formula; space group; functional; slope of ln(magnetic moment) vs. ln(volume); bulk modulus [GPa]
CeAuAl3; I4mm; r²SCAN; 0.58; 90.4
Sr3MnSb2O9; P-3m1; r2SCAN+U; 0.08; 147
MnPdRhSe4; Cm; r²SCAN; 0.38; 63.8
Ti2Rh3Sn2; R3m; r²SCAN; 0.14; 171